DFT results

compound; system; functional; remark; result
2D heterojunction of monolayer PtSe2 and polar α-In2Se3-structured monolayer In2Te3; 2×2/√3×√3 stacking, 30° rotation, mismatch taken up by the polar layer, its sixfold-coordinated side facing PtSe2 and its dipole pointing away; optB86b-vdW; not checked against measurements; calculated E_gap 0.58 eV
Be-doped wurtzite ZnO with Be on 8.33% of cation sites; (0001) film, biaxial strain ε = +2%, one Zn44Be4O48 quasirandom cell, lowest-lying unconstrained +P to −P path found, 48 f.u.; HSE06 on r2SCAN+rVV10 geometries; -; calculated E_gap (at the transition state) 2.83 eV
ZnO:La with compensating cation vacancies, layered hexagonal with the layers fixed flat, cation-site fractions 12.5% La and 6.25% vacant; fully relaxed Zn39La6O48 supercell, one special quasi-random structure; DFT (r2SCAN); the same calculation in HSE06 missed its lab check; calculated E_gap (counting any defect levels) 1.65 eV
4-layer GaS with AbbA CaaC AccA CbbC stacking; stacking notation starts at the bottom, capitals mark anions; rev-vdW-DF2 with spin-orbit coupling; not checked against measurements; calculated E_gap 1.74 eV
layered hexagonal (held flat) ZnO with Ca on 25% of the cation sites; clamped to the wurtzite phase's (0001) plane at +3% biaxial strain, one quasi-random Zn36Ca12O48 cell; DFT (r2SCAN); the same calculation in HSE06 missed its lab check; calculated E_gap (counting any defect levels) 2.06 eV
rutile TiO2 with 2 Ga for Ti and 1 Mo for Ti in 16 formula units; lowest arrangement found, stress-free, space group Cm; HSE06 on r2SCAN+rVV10 geometries; not checked against measurements; calculated E_gap 2.99 eV
monoclinic (P21/c) HfO2 with Tb on 18.8% of the cation sites and compensating vacancies on 4.69% of the O sites; stress-free, one quasi-random Hf26Tb6O61 cell; hybrid DFT (HSE06); "not checked against measurements; 4f levels left out"; calculated E_gap (counting any defect levels) 5.41 eV
perovskite BaZrO3 with 1 Ge for Zr in 8 formula units; stress-free, space group Pm-3m; DD-PBE0 on r2SCAN+rVV10 geometries; "not checked against measurements; its symmetry isn't settled"; calculated E_gap 5.16 eV
non-polar orthorhombic (Pbcn) ZrO2 with Sc on 3.12% of the cation sites and Cl on 1.56% of the anion sites; stress-free, one quasi-random Zr31ScO63Cl cell; r2SCAN+rVV10; not checked against measurements; calculated E_gap (counting any defect levels) 4.70 eV
Al,Ta-codoped polar orthorhombic ZrO2 (Pca2₁) with 6.25% Al and 6.25% Ta on the cation sites; (001) film with εxx = εyy = -2% in the film plane, one Zr28Al2Ta2O64 SQS supercell, all polar units switched together via the tetragonal phase; HSE06 on r2SCAN+rVV10 geometries; -; calculated E_gap (at the transition state) 5.39 eV
held-flat layered hexagonal GaN with As on the anion site at 4.17% occupancy; Ga48N46As2 supercell, zero stress; DFT-PBEsol; the same calculation in HSE06 missed its lab check; calculated E_gap (counting any defect levels) 1.10 eV
Al,Y-codoped t-HfO2 (P42/nmc) with 3.12% Al and 3.12% Y on the cation sublattice and 1.56% of O sites vacant for charge compensation; fully relaxed Hf30AlYO63 supercell, one special quasi-random structure; HSE06 on r2SCAN+rVV10 geometries; "not checked against measurements; the tetragonal cell is distorted, and is tetragonal only on average"; calculated E_gap (counting any defect levels) 6.11 eV
calcium and hafnium co-doped zinc blende Al0.67Sc0.33N, 8.33 at.% Ca and 8.33 at.% Hf on the cation sublattice; fully relaxed Al24Sc16Hf4Ca4N48 supercell, one special quasi-random structure; HSE06 on r2SCAN+rVV10 geometries; this method missed its lab check; calculated E_gap (counting any defect levels) 3.01 eV
(Zn, Ti) co-doped layered hexagonal AlN with 8.33% Zn and 8.33% Ti on the cation sites, layers held flat; wz (0001) in-plane lattice, ε∥ = -2%, 1 SQS, Al40Zn4Ti4N48; HSE06 on r2SCAN+rVV10 geometries; this method missed its lab check; calculated E_gap (counting any defect levels) 2.41 eV
(Sr, Sn) co-doped layered hexagonal AlN with 8.33% Sr and 8.33% Sn on the cation sites, layers held flat; fully relaxed Al40Sr4Sn4N48 supercell, one special quasi-random structure; DFT (r2SCAN); the same calculation in HSE06 missed its lab check; calculated E_gap (counting any defect levels) 2.15 eV
2D heterojunction of monolayer SnS2 and polar α-In2Se3-structured monolayer Al2Se3; commensurate 1×1/1×1 heterobilayer, strain applied to the polar layer, whose dipole points at SnS2 on its 4-fold coordinated face; rev-vdW-DF2 with spin-orbit coupling; "not checked against measurements; rough, as the gap is nearly or fully closed; a negative gap means that bands overlap"; calculated E_gap -0.08 eV
Sr5Ti4O13:La,Sc (RP structure, 2 La_Sr and 2 Sc_Ti per 2 f.u.); energetically most favorable arrangement found, stress-free cell (P-1); DD-PBE0 on r2SCAN+rVV10 geometries; not checked against measurements; calculated E_gap 3.67 eV
zinc and hafnium co-doped zinc blende Al0.67Sc0.33N, 2.08 at.% Zn and 2.08 at.% Hf on the cation sublattice; fully relaxed Al30Sc16HfZnN48 supercell, one special quasi-random structure; HSE06 on r2SCAN+rVV10 geometries; this method missed its lab check; calculated E_gap (counting any defect levels) 3.52 eV
antipolar orthorhombic (Pbca) Hf0.25Zr0.75O2 doped with 12.5 cat.% Y, charge-compensated by oxygen vacancies on 3.12% of the O sites; fully relaxed Zr21Hf7Y4O62 supercell, one special quasi-random structure; HSE06 on r2SCAN+rVV10 geometries; not checked against measurements; calculated E_gap (counting any defect levels) 5.28 eV
perovskite BaZrO3 with 1 Mg for Zr and 2 Ta for Zr in 8 formula units; lowest arrangement found, stress-free, space group P4/mmm; HSE06 on r2SCAN+rVV10 geometries; "not checked against measurements; its symmetry isn't settled"; calculated E_gap 4.41 eV
(Be, Si) co-doped layered hexagonal AlN with 16.7% Be and 16.7% Si on the cation sites, layers held flat; fully relaxed Al32Be8Si8N48 supercell, one special quasi-random structure; DFT-PBEsol; the same calculation in HSE06 missed its lab check; calculated E_gap (counting any defect levels) 2.77 eV
BaZrO3 perovskite with 1 Zr on Ba sites and 1 barium vacancy per 8 f.u.; lowest-energy atomic arrangement found, Pmm2 after optimization at zero stress; DD-PBE0 on r2SCAN+rVV10 geometries; not checked against measurements; calculated E_gap 5.24 eV
polar orthorhombic Pca21 phase of Hf0.5Zr0.5O2 codoped with nitrogen on 3.12% and fluorine on 3.12% of the anion sites; zero pressure, single Hf16Zr16O60N2F2 SQS realization, uniform (no nucleation or domain walls) switching through the tetragonal phase; HSE06 on r2SCAN+rVV10 geometries; -; calculated E_gap (at the transition state) 5.49 eV
held-flat layered hexagonal Al0.67Sc0.33N with As on the anion site at 2.08% occupancy; fully relaxed Al32Sc16N47As supercell, one special quasi-random structure; HSE06 on r2SCAN+rVV10 geometries; this method missed its lab check; calculated E_gap (counting any defect levels) 2.25 eV